Task: estimate the r2SCAN meta-GGA result for hafnium diantimonide (HfSb2) (P4/nmm).
Answer: Sb–Sb nearest-neighbor distance 2.91 Å and nearest-neighbour Hf–Sb distance 3.00 Å

Q: What does r2SCAN meta-GGA give for CaCuAg (P2_1/c)?
A: The Cu–Cu nearest-neighbor distance is 2.42 Å, the nearest-neighbour Cu–Ag distance is 2.61 Å and the nearest-neighbour Ca–Cu distance is 3.01 Å.

Q: What does r2SCAN meta-GGA give for Sc3CuGa2 (P4/mmm)?
A: The nearest-neighbour Sc–Cu distance is 2.80 Å and the nearest-neighbour Sc–Ga distance is 2.89 Å.

Task: estimate the r2SCAN meta-GGA result for Ti2Fe3Al (P4/mmm).
Answer: nearest-neighbour Ti–Fe distance 2.49 Å and nearest-neighbour Fe–Al distance 2.51 Å

Q: What does r2SCAN meta-GGA give for TiNb2Ir9 (P4/mmm)?
A: The nearest-neighbour Nb–Ir distance is 2.73 Å, the Ir–Ir nearest-neighbor distance is 2.74 Å and the nearest-neighbour Ti–Ir distance is 2.74 Å.

Task: estimate the r2SCAN meta-GGA result for Cs2YbFe(CN)6 (Fm-3m).
Answer: nearest-neighbour C–N distance 1.17 Å, nearest-neighbour Fe–C distance 1.87 Å, nearest-neighbour Yb–N distance 2.37 Å and nearest-neighbour Cs–N distance 3.84 Å

Q: What does r2SCAN meta-GGA give for LaPt2GaSi (P4/nmm)?
A: The nearest-neighbour Pt–Si distance is 2.45 Å, the nearest-neighbour Pt–Ga distance is 2.55 Å and the nearest-neighbour La–Si distance is 3.26 Å.

Q: What does r²SCAN+U+rVV10 give for NiSbO2I (P2_1/m)?
A: The nearest-neighbour Ni–O distance is 2.00 Å, the nearest-neighbour Sb–O distance is 2.03 Å and the nearest-neighbour Ni–I distance is 2.58 Å.

Task: estimate the r²SCAN+U result for Mg2MnO4 (P4_122).
Answer: nearest-neighbour Mn–O distance 1.87 Å and nearest-neighbour Mg–O distance 1.96 Å

Task: estimate the r2SCAN meta-GGA result for TiTaMnRu (P4mm).
Answer: nearest-neighbour Ta–Mn distance 2.62 Å, nearest-neighbour Ti–Mn distance 2.62 Å and nearest-neighbour Ti–Ru distance 2.67 Å

Task: estimate the r²SCAN+rVV10 result for Y6Bi3Sb2Se (C2/m).
Answer: nearest-neighbour Y–Se distance 3.01 Å, nearest-neighbour Y–Sb distance 3.05 Å and nearest-neighbour Y–Bi distance 3.10 Å

Q: What does r²SCAN+U give for Co3OF5 (Pm)?
A: The nearest-neighbour Co–O distance is 1.73 Å and the nearest-neighbour Co–F distance is 2.00 Å.

Task: estimate the r2SCAN meta-GGA result for FeCoAs (F-43m).
Answer: nearest-neighbour Co–As distance 2.38 Å and nearest-neighbour Fe–Co distance 2.38 Å

Q: What does r2SCAN meta-GGA give for GdZn3As3 (P6_3/mmc)?
A: The nearest-neighbour Zn–As distance is 2.38 Å and the nearest-neighbour Gd–As distance is 2.95 Å.

Task: estimate the r²SCAN+U result for Ba3Pu2MoO9 (Pc).
Answer: nearest-neighbour Mo–O distance 2.02 Å, nearest-neighbour Pu–O distance 2.20 Å and nearest-neighbour Ba–O distance 2.79 Å

Task: estimate the r²SCAN+rVV10 result for BaCu2SnSeS3 (P1).
Answer: nearest-neighbour Cu–S distance 2.21 Å, nearest-neighbour Cu–Se distance 2.35 Å, nearest-neighbour Sn–S distance 2.42 Å and nearest-neighbour Ba–S distance 3.26 Å

Q: What does r2SCAN meta-GGA give for CrPdAl2 (P4/mmm)?
A: The nearest-neighbour Cr–Al distance is 2.65 Å and the nearest-neighbour Pd–Al distance is 2.65 Å.

Task: estimate the r2SCAN meta-GGA result for Na2NpTeO7 (Ama2).
Answer: nearest-neighbour Np–O distance 1.82 Å, nearest-neighbour Te–O distance 1.89 Å and nearest-neighbour Na–O distance 2.33 Å

Task: estimate the r²SCAN+rVV10 result for In2Ta3Te6 (R32).
Answer: nearest-neighbour Ta–Te distance 2.79 Å and nearest-neighbour In–Te distance 3.32 Å

Q: What does r2SCAN meta-GGA give for Ta6VW5 (Immm)?
A: The nearest-neighbour Ta–W distance is 2.77 Å and the nearest-neighbour Ta–V distance is 2.79 Å.

Q: What does r2SCAN meta-GGA give for HoZnSn2 (P4/nmm)?
A: The nearest-neighbour Zn–Sn distance is 2.79 Å, the Sn–Sn nearest-neighbor distance is 3.05 Å and the nearest-neighbour Ho–Sn distance is 3.13 Å.

Q: What does r2SCAN meta-GGA give for Pt(SeO3)2 (Pa-3)?
A: The nearest-neighbour Se–O distance is 1.73 Å and the nearest-neighbour Pt–O distance is 2.00 Å.

Task: estimate the r2SCAN meta-GGA result for Zn4B6O12S (I-43m).
Answer: nearest-neighbour B–O distance 1.48 Å, nearest-neighbour Zn–O distance 1.96 Å and nearest-neighbour Zn–S distance 2.26 Å

Task: estimate the r2SCAN meta-GGA result for TiAlSb (I4/mmm).
Answer: nearest-neighbour Al–Sb distance 2.73 Å and nearest-neighbour Ti–Al distance 2.79 Å

Q: What does r2SCAN meta-GGA give for Tb3Os (Pnma)?
A: The nearest-neighbour Tb–Os distance is 2.73 Å.

Task: estimate the r2SCAN meta-GGA result for YScNi4 (F-43m).
Answer: Ni–Ni nearest-neighbor distance 2.46 Å, nearest-neighbour Sc–Ni distance 2.90 Å and nearest-neighbour Y–Ni distance 2.90 Å

Task: estimate the r2SCAN meta-GGA result for Nb2PtN (Cmcm).
Answer: nearest-neighbour Nb–N distance 2.18 Å and nearest-neighbour Nb–Pt distance 2.70 Å

Task: estimate the r2SCAN meta-GGA result for BaCa2Si6 (Immm).
Answer: Si–Si nearest-neighbor distance 2.30 Å, nearest-neighbour Ca–Si distance 2.82 Å and nearest-neighbour Ba–Si distance 3.69 Å

Task: estimate the r2SCAN meta-GGA result for silicon (Si) (P2_1/m).
Answer: Si–Si nearest-neighbor distance 2.33 Å

Task: estimate the r²SCAN+rVV10 result for KNaIn2Br4 (P2/m).
Answer: nearest-neighbour Na–Br distance 3.04 Å, nearest-neighbour K–Br distance 3.18 Å and nearest-neighbour In–Br distance 3.24 Å

Task: estimate the r²SCAN+U result for ScCrNbO6 (P-31c).
Answer: nearest-neighbour Cr–O distance 1.92 Å, nearest-neighbour Nb–O distance 1.98 Å and nearest-neighbour Sc–O distance 2.14 Å

Q: What does r2SCAN meta-GGA give for TbAg2Si2 (I4/mmm)?
A: The Si–Si nearest-neighbor distance is 2.28 Å, the nearest-neighbour Ag–Si distance is 2.58 Å and the nearest-neighbour Tb–Si distance is 3.14 Å.